r2SCAN+rVV10 gives Al3Ga3S6TeSe2 (#8) (+2% isotropic strain within the (001) plane) a calculated smallest direct gap of 1.137 eV.
M05-2X predicts that Cd2HgSe3 (Imm2) has a calculated smallest direct gap of 3.071 eV.
WC gives Ag2CdSiS3Te (#8) (+2.4% biaxial strain parallel to (001), zero out-of-plane strain) a calculated smallest direct gap of 0.515 eV.
HSE gives InGaAl4Bi2Sb4 (#8) a calculated smallest direct gap of 0.612 eV.